Calculated properties

Formula, Symmetry, Method, C_abs/V of a small sphere in water (400–700 nm) [μm²/μm³], C_abs/V of a small sphere in water (700–1350 nm) [μm²/μm³]
Rh4Y3, "R-3, no. 148", r2SCAN meta-GGA, 16, 5.2